Simulation summary

crystal & space group & functional & remark & shear modulus (VRH average) [GPa] & VRH Young's modulus [GPa] & Poisson's ratio (Voigt–Reuss–Hill average) & longitudinal sound velocity v_l (polycrystalline) [km/s] & aggregate shear-wave velocity V_S [km/s] & elastic Debye temperature θ_D [K] \\
\hline
Sn2Pb2SSe2Te & #47 & DFT-LDA & doubtful & 30.93 & 78.74 & 0.273 & 3.640 & 2.035 & 225.0 \\